With derived from HSE06, and from the study of self-trapping (r2SCAN, with the carrier's self-interaction removed), with any spin-orbit correction, we obtain for Rb2SiS3 in C2/m a calculated band gap, with any spin-orbit shift, less the depth of the self-trapped hole's level of 2.53 eV.
With derived from HSE06, and from the study of self-trapping (r2SCAN, with the carrier's self-interaction removed), with any spin-orbit correction, we obtain for α-boron oxide in P3121 a calculated band gap, with any spin-orbit shift, less the depth of the self-trapped hole's level of 6.24 eV.
With derived from HSE06, and from the study of self-trapping (r2SCAN, with the carrier's self-interaction removed), with any spin-orbit correction, we obtain for InScF6 in R-3 a calculated band gap, with any spin-orbit shift, less the depth of the self-trapped hole's level of 3.90 eV.
With derived from HSE06, and from the study of self-trapping (r2SCAN, with the carrier's self-interaction removed), with any spin-orbit correction, we obtain for GePN3 in Cc a calculated band gap, with any spin-orbit shift, less the depth of the self-trapped hole's level of 4.09 eV.